crystal & space group & case & method & remark & result \\
\hline
Sn₂Ca & No. 166 & - & rVV10 & - & density of states within about 0.4 eV of the Fermi energy 0.220 states/eV per atom \\
Ga₃Cu₃Pd & No. 176 & - & DFT (r2SCAN) & - & density of states within about 0.4 eV of the Fermi energy 0.259 states/eV per atom \\
Cu₂Pd₆Ge & No. 189 & neutral Cu-on-Pd antisite (13-fold site), 27-site supercell & DFT (PBEsol) & - & density of states within about 0.4 eV of the Fermi energy 0.567 states/eV per atom \\
RuAlCo₈Ni₆ & No. 139 & - & DFT (PBEsol) & - & density of states within about 0.4 eV of the Fermi energy 1.282 states/eV per atom; spin polarization near the Fermi level -47.51 %; largest local spin magnetic moment μ_spin 1.407 μ_B; spin-orbit-induced magnetic anisotropy energy (positive for an easy axis) 0.043 meV/atom; magnetocrystalline anisotropy energy per unit volume (positive values favor an easy axis) 0.649 MJ/m³; orbital moment m_orb of the most strongly magnetic element 0.073 μ_B \\
Sn₂In₂Sr₃ & No. 71 & Sn-site Al, 1 of 10 replaced & DFT (PBEsol) & doubtful: it relaxed to a cell whose proportions differ from the given one's by over 8% & density of states within about 0.4 eV of the Fermi energy 0.396 states/eV per atom \\
Sr2Ca2La4In7Sn & R-3m & far pair & DFT (PBEsol) & - & density of states within about 0.4 eV of the Fermi energy 0.671 states/eV per atom; pair association energy (negative favors association) -0.035 eV \\
Al₂CuPt₂ & No. 127 & neutral vacant Al site, 30-site supercell & hybrid DFT (HSE06) & - & density of states within about 0.4 eV of the Fermi energy 0.205 states/eV per atom \\
ZrTiPd2Cu2In2 & P-4m2 & Sc substituting for Zr, 1 in 4 & hybrid DFT (HSE06) & - & density of states within about 0.4 eV of the Fermi energy 0.374 states/eV per atom \\
Au₂Sc₃Mg & No. 26 & Mg-site Sn, 1 of 4 replaced & DFT (PBEsol) & - & density of states within about 0.4 eV of the Fermi energy 0.710 states/eV per atom \\
WHfC & No. 157 & W-site Nb, 16.7% Nb doping & BEEF-vdW & - & density of states within about 0.4 eV of the Fermi energy 0.520 states/eV per atom \\
Pd₆Y₂B & No. 225 & Pd-site Zn, 1 of 24 replaced & DFT (PBEsol) & - & density of states within about 0.4 eV of the Fermi energy 0.412 states/eV per atom \\
Pd₅Ti₃ & No. 123 & - & r2SCAN+D3(BJ) & - & density of states within about 0.4 eV of the Fermi energy 0.688 states/eV per atom \\
SnAlS₂ & No. 166 & neutral C at an interstitial site, 28-site supercell & optB86b-vdW & - & density of states within about 0.4 eV of the Fermi energy 0.135 states/eV per atom \\
FeNiMn12Pd2 & Amm2 & - & DFT (PBEsol) & doubtful: the cells may be in different spin or electronic states, so their differences needn't come from the stated change & density of states within about 0.4 eV of the Fermi energy 1.343 states/eV per atom; spin polarization near the Fermi level 1.57 %; largest local spin magnetic moment μ_spin 1.853 μ_B; enthalpy of mixing ΔH_mix from the Pmm2 end members FeMn₆Pd and NiMn₆Pd 2.461 meV/atom \\
GaPt₅As & No. 123 & neutral H at an interstitial site, 28-site supercell & r2SCAN+SOC & - & density of states within about 0.4 eV of the Fermi energy 0.288 states/eV per atom \\
Ge₃Bi₂Te₆ & No. 8 & Te-site I (site 4 of 6), 1 of 18 replaced & r2SCAN+rVV10 & - & density of states within about 0.4 eV of the Fermi energy 0.317 states/eV per atom \\